Calculated properties

crystal, symmetry, case, method, remark, result
CsCdZn3As3, Pmm2, "neutral zinc-site vacancy (site 3 of 3), 32-atom supercell, elemental reference states", PET-OMat-S (machine-learned potential), -, formation energy 0.93 eV
Sc2In3GaN6, P3m1, "substitutional mercury on the indium site (site 1 of 3), 1 out of 9", GGA-PBEsol, doubtful, substitution energy 3.04 eV
Pd4SiP(1 1 0) surface, I41/amd, 4.0 Å thick film, GGA-PBEsol, -, surface energy 1.21 J/m2
MgBiS2Br, -, "(100) film, about 13 Å thick (on the ordered crystal's own axes), with In for the outermost Bi", GGA-PBEsol, -, ionization energy 5.43 eV
KLi2As, Pmmn, "(010) surface, 9.9 Å film", DFT-LDA, -, ionization energy 3.15 eV
Cu2Cr3SbSe8, R-3m, "neutral Se vacancy (next to 2 Cr, 1 Cu and 1 Sb), 28-atom cell", r²SCAN, -, mean outward shift of the defect site's first shell of neighbours 0.151 Å; largest shift of a host atom 0.481 Å
NbW2S5Te, Cm, "freestanding sheet, 1-layer", HSE06+D3(BJ), -, calculated band gap 0.00 eV
TiCu4ZnAl2, P4/mmm, "substitutional gallium on the zinc site, 1 out of 4", SG4, -, density of states within about 0.4 eV of the Fermi level 0.397 states/eV per atom
Ba2Ag3In6, P31m, -, BEEF-vdW, -, density of states within about 0.4 eV of the Fermi level 0.521 states/eV per atom
Hf3AlN, Cmcm, "substitutional lead on the hafnium site (14-fold site), 1 out of 18", MS0, -, density of states within about 0.4 eV of the Fermi level 0.523 states/eV per atom
Ga2AlN2P, P3m1, "substitutional tin on the gallium site (next to 4 N), 1 out of 8", GGA-PBEsol, -, substitution energy 2.02 eV
YbNi2B2C, I4/mmm, "substitutional iron on the nickel site, x_Fe = 25%", GGA-PBEsol, "doubtful: the average over energy may be far from the value at the Fermi level itself, and can even change the other way", density of states within about 0.4 eV of the Fermi level 1.809 states/eV per atom
In2Ga2Se3Te, Pm, -, vdW-DF, -, formation energy -0.53 eV/atom
BaMgAu, P-62m, -, MACE-MPA-0 (machine-learned potential), -, formation energy -0.53 eV/atom
TaSi2C3(1 0 0) surface, I-4m2, 4.8 Å thick film, GGA-PBEsol, -, surface energy 2.11 J/m2
TiTaNi2Si2, Amm2, "neutral silicon-site vacancy (10-fold site), simulation box of 24 atoms", rev-vdW-DF2, -, density of states within about 0.4 eV of the Fermi level 0.672 states/eV per atom
ordered MoS0.5Te1.5, C2/m, "freestanding sheet, 2 ML", HLE17, -, electron affinity 4.87 eV
ZrTi2N3, I4/mmm, "neutral N vacancy (next to 2 Ti and 4 Zr), 30-atom cell, from the pure elements", SevenNet-l3i5 (machine-learned potential), -, formation energy 2.77 eV
Cu7Ge, Fm-3m, "neutral Ge vacancy, 32-atom cell", GGA-PBEsol, -, density of states within about 0.4 eV of the Fermi level 0.325 states/eV per atom
TiNb3Ga2(1 0 0) surface, Cmmm, 10.7 Å thick film, r²SCAN, -, work function 4.01 eV
ZrPdAg, P63/mmc, -, SOGGA, doubtful: it includes the strain energy of another functional's geometry, formation energy -0.41 eV/atom
Ga4Al6P5Sb5, Cm, -, GGA-PBEsol, -, shear modulus (Hill average) 34.42 GPa; Young's modulus (Hill average) 87.66 GPa; Poisson's ratio (Hill average) 0.273; Vickers hardness (empirical estimate) 5.198 GPa
Mg6STe5, C2/m, -, N12, -, bulk modulus 51 GPa
CaPtAs(1 1 0) surface, Pmc21, 11.7 Å thick film, HSE, -, calculated smallest direct gap 0.614 eV